adsorbate-free Ru(0001) versus β-phase Si₃N₄(0001) with coverages of 6.0 OH nm⁻² and 6.0 NH nm⁻², initial uptake of tricarbonyl(trimethylenemethane)ruthenium after the inhibitor (dimethylamino)trimethylsilane (100 Pa; a full layer wherever it stays), p_precursor = 10 Pa; transition-state theory on r2SCAN+rVV10 (no better than guessing on published processes) (remark: this method missed its lab check on sticking probabilities; first steps on ideal surfaces, not a film's selectivity; the limits are for a further step that takes 1 s or no time; the slab has a lower form; this approach missed its lab check on selectivity; uptake on Ru(0001) is rough; uptake on hydroxylated Si3N4 is rough); lower limit of log10 of the uptake rate on Ru(0001) over that on hydroxylated Si3N4 (150 °C) 10.8; lower limit of log10 of the uptake rate on Ru(0001) over that on hydroxylated Si3N4 (250 °C) 8.6; lower limit of log10 of the uptake rate on Ru(0001) over that on hydroxylated Si3N4 (350 °C) 7.1; upper limit of log10 of the uptake rate on Ru(0001) over that on hydroxylated Si3N4 (150 °C) 20.0; upper limit of log10 of the uptake rate on Ru(0001) over that on hydroxylated Si3N4 (250 °C) 15.9; upper limit of log10 of the uptake rate on Ru(0001) over that on hydroxylated Si3N4 (350 °C) 13.1